First-principles data

Q: What does r2SCAN+U+rVV10 give for CrBr$_2$Cl (C2/m, no. 12)?
A: The ratio of bulk to shear moduli (K/G) is 1.71, the longitudinal sound velocity v$_L$ is 3.05 km s⁻¹, the transverse speed of sound is 1.75 km s⁻¹, the average sound velocity is 1.94 km s⁻¹, the Debye temperature θ$_D$ is 197 K and the minimum phonon thermal conductivity is 0.42 W/(m·K).

Task: estimate the r2SCAN+U result for InW3O9 (P6mm).
Answer: real part of the relative permittivity at 633 nm 3.8 and imaginary part of the relative permittivity at 633 nm 0.19

Q: What does r2SCAN+U give for gadolinium chromate(V) (GdCrO$_4$) (I4$_1$22, no. 98)?
A: The ab-plane effective electron mass is 5.8 m_0 and the m$_e$* along c is 2.3 m_0.

Q: What does r²SCAN give for La$_2$CoAg (P2$_1$/m, no. 11)?
A: The volume is 25.9 Å³/atom.

Q: What does r2SCAN+U give for Cu$_2$CoF$_6$ (Cc, no. 9)?
A: The shortest Cu–F bond length is 1.84 Å and the shortest Co–F bond length is 1.97 Å.

Task: estimate the r2SCAN+rVV10 result for BiPd$_2$Te$_2$ (P6$_3$/mmc, no. 194).
Answer: CIELAB lightness L* 83, a* 1, CIE 1976 b* coordinate -1 and C* value in CIELAB color space 2

Q: What does r²SCAN give for La$_2$MnRh$_3$Sb$_4$ (P$\bar{4}$m2, no. 115)?
A: The ħω_p is 3.38 eV, the v$_F$,rms is 4.72 ×10⁵ m/s, the ρ·λ is 22.3 ×10⁻¹⁶ Ω m², the lowest plasma frequency ω$_p$ is 1.83 eV, the highest plasma frequency ω$_p$ in any direction is 3.94 eV and the figure of merit ρλ along the optimal transport axis is 16.8 ×10⁻¹⁶ Ω m².

Q: What does r2SCAN+rVV10 give for Ba$_2$Pd$_2$Ga (R$\bar{3}$m, no. 166)?
A: The magnetic moment on the barium atom is 0.05 μB.

Q: What does r²SCAN give for Ca$_3$CuIn$_3$Ge$_2$ (P$\bar{6}$2m, no. 189)?
A: The mean Ca Bader volume is 14.4 Å³, the mean Cu Bader volume is 20.7 Å³, the mean In Bader volume is 26.3 Å³ and the mean Ge Bader volume is 31.5 Å³.

Q: What does r²SCAN give for TaNb$_{14}$Sb (P4/mmm, no. 123)?
A: The mean imaginary part of the interband dielectric function from 800 to 2500 nm is 53.

Q: What does r2SCAN+rVV10 give for NH4VO2(HPO4) (Pca21)?
A: The B$_0$ is 38 GPa.

Task: estimate the r²SCAN result for Rb$_2$Pt(H$_2$O$_2$)(CN)$_4$ (C2/c, no. 15).
Answer: elastic stiffness C46 0.3 GPa